* AgAu8, (110) slab, approximately 12 Å thick, {100} in cubic notation, with palladium replacing the outermost gold: HSE06 hybrid DFT electronic density of states near the Fermi level (within about 0.2 eV) 0.331 states/eV per atom
* orthorhombic Au6BiSn3 (space group Cmc21): r2SCAN meta-GGA computed E_gap 0.00 eV
* CeHg (space group Pm-3m): r2SCAN meta-GGA net magnetization 0.74 μB/atom
* tetragonal CaNi4Sn6 (space group I-42m): GAM (remark: doubtful: it includes the strain energy of another functional's geometry) formation energy per atom -0.18 eV/atom
* orthorhombic Nb4Ni (space group Fmmm): MACE-MPA-0 (machine-learned potential) compression modulus 185 GPa
* L10 MnPt, W on the Mn site, 1 out of 16: r2SCAN meta-GGA (remark: not the ground state) electronic density of states near the Fermi level (within about 0.4 eV) 0.355 states/eV per atom, spin polarization P close to the Fermi level -16.60 %, net spin magnetisation per cell 66.35 μ_B, largest on-site spin moment 4.232 μ_B
* Sc2Hf2Pd9Pt3 (space group I4/mmm): r2SCAN meta-GGA volume 15.8 Å3/atom
* orthorhombic Cu2O3Si (space group Cmc21): DFT (PBEsol) (remark: doubtful: it relaxed to a cell whose proportions differ from the given one's by over 8%) transverse wave speed cT in a polycrystalline solid 2.068 km s⁻¹, elastic-constant Debye temperature TD 304.9 K
* monoclinic ordered Sn0.5Ge0.5Te (space group Cm), Sb on the Sn site (site 3 of 4), 1 out of 12: PET-OMat-S (machine-learned potential) ΔE_sub 0.72 eV
* (010)-oriented orthorhombic GaIrLaY surface (space group Amm2), 8.3 Å thick layer: DFT (PBEsol) workfunction 2.86 eV
* tetragonal germanium phosphide, neutral P interstitial, 32-atom supercell, P-rich conditions: PET-OMat-S (machine-learned potential) E_f 2.17 eV
* (001)-oriented orthorhombic Ta6TiW5 surface (space group Immm), 6.8 Å thick layer: EAM (force field) surface formation energy 2.29 J m⁻²
* orthorhombic Mo3ReS6Se2 (space group Pmm2): rev-vdW-DF2 (remark: doubtful: a reported test of magnetic order or of stability may not show what is said of it) electronic density of states near the Fermi level (within about 0.4 eV) 0.278 states/eV per atom
* Ca2Fe2Ge2N (space group C2/m), (010) surface, 9.8 Å film: DFT (PBEsol) electronic density of states near the Fermi level (within about 0.2 eV) 0.708 states/eV per atom
* BaSrGe2 (space group Pmc21), neutral Sr vacancy, 32-atom cell: HSE06 hybrid DFT electronic density of states near the Fermi level (within about 0.4 eV) 0.237 states/eV per atom
* orthorhombic SrCO3 (strontium carbonate) (space group Ama2), (110) surface, 5.4 Å thick layer: HSE06 hybrid DFT computed E_gap 5.10 eV
* (11-20)-oriented hexagonal Co7Fe surface (space group P-6m2), 3.7 Å thick layer: DFT (PBEsol) workfunction 4.46 eV
* NbRh4Al5 (space group P4/mmm), (110) surface, 6.3 Å film: r2SCAN meta-GGA workfunction 4.63 eV
* tetragonal AuGa4Y2Zn3 (space group P-4m2), neutral C interstitial, 30-atom supercell, elemental reference states: HSE06 hybrid DFT (remark: doubtful: it includes the strain energy of another functional's geometry) E_f 2.72 eV
* rhombohedral Cl4CuLi3 (space group R3m), Te on the Cl site (site 4 of 4), 1 out of 16: SevenNet-l3i5 (machine-learned potential) ΔE_sub 2.85 eV
* trigonal CN2TiZr2 (space group P3m1), Mo on the Zr site (next to 3 C and 3 N), doped with 12.5% molybdenum: r2SCAN meta-GGA a 3.189 Å, cell parameter along the c axis 7.746 Å, ⟨dNN⟩ (dopant site, 6-fold coordination) 2.293 Å, volumetric strain based on volume per atom -1.568 %
* rhombohedral Ag3K2RbSb2 (space group R-3m): M06-2X computed largest Eg near the Fermi energy 3.580 eV, computed HOMO-LUMO energy gap ΔEHL 3.580 eV
* (010)-oriented monoclinic Ag3Al5 surface (space group Cm), 4.4 Å thick layer: r2SCAN meta-GGA electronic density of states near the Fermi level (within about 0.2 eV) 0.326 states/eV per atom
* cubic Al16Ni7Ti6 (space group Fm-3m), Si on the Al site (12-fold site), 1 out of 16: r²SCAN+rVV10 ΔE_sub -0.42 eV